Compound	Symmetry	Case	Functional	Remark	Result
LuOBr	Pmmn, #59	-	rVV10	doubtful	hole effective mass (harmonic mean over directions) 1.660 m0
Sc6WO12	R-3, #148	-	r2SCAN	-	hole effective mass (harmonic mean over directions) 1.132 m0
Y3ScO6	R-3, #148	-	LDA	doubtful	hole effective mass (harmonic mean over directions) 1.486 m0
urea phase IV (CH4N2O)	-	under 1 GPa	rVV10	doubtful	hole effective mass (harmonic mean over directions) 3.790 m0
C2H8CoN2O4Te2	P21/c, #14	under 8 GPa	r²SCAN+rVV10	doubtful	hole effective mass (harmonic mean over directions) 0.615 m0
Cs4CdSc2Cl12	R-3m, #166	sheared by +1.12% between the [11-20] and [1-100] axes	r2SCAN	doubtful	hole effective mass (harmonic mean over directions) 1.862 m0
MoS3	P63, #173	-	LDA	-	hole effective mass (harmonic mean over directions) 2.932 m0
fcc Ar	-	-	sX-LDA	doubtful	hole effective mass (harmonic mean over directions) 2.742 m0
Sc2In2Al3N7	Cm, #8	under uniaxial strain of -1.6% in the [010] direction	r2SCAN	doubtful	hole effective mass (harmonic mean over directions) 1.134 m0
Y2O2Te	I4/mmm, #139	under biaxial strain of +2% in the (110) plane, other dimensions fixed	optB88-vdW	-	hole effective mass (harmonic mean over directions) 0.454 m0; E_strained − E_unstrained 8.751 meV/atom; mean biaxial stress (tension positive) 3.547 GPa
C6H4ClN3	P-1, #2	under 1 GPa	rVV10	doubtful	hole effective mass (harmonic mean over directions) 4.291 m0
ZrMoWO8	Cm, #8	-	HSE06	doubtful	hole effective mass (harmonic mean over directions) 1.878 m0
AuInGeSe2S2	C2, #5	under uniaxial strain of +1.6% in the [100] direction	GLLB-SC	doubtful	hole effective mass (harmonic mean over directions) 1.374 m0
C8H9NSe	P-1	+1.5% biaxial strain in the (001) plane, other dimensions held	r²SCAN+D3(BJ)	doubtful	hole effective mass (harmonic mean over directions) 3.416 m0
Zn2GeSiN4	I-4, #82	-	PBEsol	doubtful	hole effective mass (harmonic mean over directions) 0.683 m0
CaCdPH	R-3m, #166	-	PBEsol	-	hole effective mass (harmonic mean over directions) 0.295 m0; Hill shear modulus 38.60 GPa; VRH Young's modulus 94.26 GPa; single-crystal elastic constant C11 120.0 GPa; single-crystal elastic constant C12 40.53 GPa